First-principles data

At the r2SCAN meta-GGA level, the (001) facet of As16Sb3Si4Te12Y [P1] shows a surface energy per unit area of 0.03 J m-2.
At the r2SCAN meta-GGA level, the (210) facet of B2 IrSc [Pm-3m] shows a surface energy per unit area of 2.36 J m-2.
According to r2SCAN meta-GGA, the (01-11) facet of CsSc2Si2Te2 [P-3m1] has a surface energy per unit area of 0.31 J m-2.
According to r2SCAN meta-GGA, the (21-31) facet of Cu2MgNi3 [R3m] has a surface energy per unit area of 1.81 J m-2.
At the r2SCAN meta-GGA level, the (10-14) facet of As2ScZr [R-3m] shows a surface energy per unit area of 0.73 J m-2.
At the r2SCAN meta-GGA level, the (211) facet of In3Pt3Sn4 [Im-3m] shows a surface energy per unit area of 0.54 J m-2.
At the r2SCAN meta-GGA level, the (20-21) facet of Al9BaRu2 [P6/mmm] shows a surface energy per unit area of 1.29 J m-2.
At the r2SCAN meta-GGA level, the (20-23) facet of N6Nb5 [P6_3/mcm] shows a surface energy per unit area of 2.20 J m-2.
At the r2SCAN meta-GGA level, the (0001) facet of AlB2-type B2Sc [P6/mmm] shows a surface energy per unit area of 3.44 J m-2.
At the GGA-PBEsol level, the (11-24) facet of H2RuThZn [P6_3/mmc] shows a surface energy per unit area of 1.20 J m-2.
At the r2SCAN meta-GGA level, the (100) surface of Zr2CO [I41/amd] shows a surface energy per unit area of 1.54 J m-2.
At the r2SCAN meta-GGA level, the (201) facet of AlCaLiN2 [P2/m] shows a surface energy per unit area of 0.94 J m-2.
According to r²SCAN+rVV10, the (100) facet of Gd5IrSb4 [I4/m] has a surface energy per unit area of 0.96 J m-2.
At the r2SCAN meta-GGA level, the (113) surface of Ta3VNi2 [Fmm2] shows a surface energy per unit area of 2.65 J m-2.
At the r²SCAN+rVV10 level, the (010) facet of Ba2H4Pd [Pnma] shows a surface energy per unit area of 0.57 J m-2.
According to r2SCAN meta-GGA, the (30-1) facet of GeOs5Ti4 [P2_1/m] has a surface energy per unit area of 2.91 J m-2.
According to r2SCAN meta-GGA, the (100) facet of Mg4Pd5Ti [Cmmm] has a surface energy per unit area of 1.27 J m-2.
According to r2SCAN meta-GGA, the (111) facet of Na2SSe2Sn [C2/m] has a surface energy per unit area of 0.33 J m-2.
According to r2SCAN meta-GGA, the (001) facet of Al2ScTa [P4/mmm] has a surface energy per unit area of 2.07 J m-2.
At the r²SCAN+rVV10 level, the (001) facet of CdGeIn2P4 [I-42m] (remark: may be polar) shows a surface energy per unit area of 0.98 J m-2.
According to r2SCAN meta-GGA, the (001) facet of AsO3Sc [Pnma] has a surface energy per unit area of 0.26 J m-2.
At the r²SCAN+rVV10 level, the (211) facet of Sb3Se3Te [I-43m] shows a surface energy per unit area of 0.26 J m-2.
According to r²SCAN+rVV10, the (10-11) facet of Li4Sb2Sr [R-3m] has a surface energy per unit area of 0.59 J m-2.
According to GGA-PBEsol, the (001) facet of As2Co2Ga9LiNi6 [P2/m] (nonmagnetic calculation) has a surface energy per unit area of 1.31 J m-2.